First-principles data

- C12H8N4S4Zn [C2/c], (100) slab, outermost layer S, subsurface CH, from the bulk band edges: HSE ionisation energy 7.07 eV
- GeSbTe3 [R-3], (0001) slab, outermost layer 3 Te, subsurface Ge, from the bulk band edges: HSE ionisation energy 4.82 eV
- rutile-type PdF2 [P4_2/mnm], (100) slab, outermost layer F, subsurface Pd, from the bulk band edges: HSE ionisation energy 8.20 eV
- RbMgCl3 [P63/mmc], (10-11) surface, ending in Cl (out of RbCl3) over RbCl, from the bulk band edges: HSE ionisation energy 7.78 eV
- Cs2Mn(SO4)2·6H2O [P2_1/c], (10-2) slab, outermost layer H, subsurface H and H, from the bulk band edges: r2SCAN+U ionisation energy 5.11 eV
- Sn2Ba3P4 [P2_1/c], (10-1) slab, outermost layer Sn, subsurface P, from the bulk band edges: r2SCAN+rVV10 ionisation energy 3.87 eV
- HfAg2Te3 [C2/m], (100) slab, outermost layer Ag, subsurface Te, from the bulk band edges: HSE ionisation energy 4.87 eV
- C14H16CuN6S2 [Cmc2_1], (010) slab, outermost layer N, subsurface 2 H, from the bulk band edges: HSE ionisation energy 6.48 eV
- ZrHfO4 [I4_1/a], (114) slab, outermost layer half a plane of O, subsurface half a plane of O and HfZr, from the bulk band edges: HSE ionisation energy 9.02 eV
- HgC4N3H5Cl2 [P2_1/m], (011) slab, outermost layer H (out of NH2), subsurface HCl (out of HCl2), 2 C (out of C3N), HgCNH (out of HgC2N2H2), CN (out of C3N), 2 Cl (out of HCl2), NH (out of NH2) and H, from the bulk band edges: HSE ionisation energy 6.37 eV
- α-ZrS2O8, (100) slab, outermost layer O (out of 3 O), subsurface O, O, half a plane of S, 2 O (out of 3 O) and S, from the bulk band edges: r²SCAN ionisation energy 9.82 eV
- ZnGa4As4S [R3m], (01-120) surface, ending in ZnGa4As4S over ZnGa4As4S, from the bulk band edges: HSE ionisation energy 5.36 eV
- ScBiBa2O6 [Fm-3m], (100) slab, outermost layer Ba2O2, subsurface BiScO4, from the bulk band edges: r²SCAN ionisation energy 4.17 eV
- MoWS4 [Amm2], (010) slab, outermost layer 2 S, subsurface WMo, from the bulk band edges: HSE ionisation energy 5.64 eV
- Ga2Ag2Te3Se [C2], (11-1) slab, outermost layer Se, subsurface AgGa, from the bulk band edges: r2SCAN+rVV10 ionisation energy 5.26 eV
- Sc2S3 [C2/m], (10-1) slab, outermost layer Sc2S3, subsurface Sc2S3, from the bulk band edges: HSE ionisation energy 6.10 eV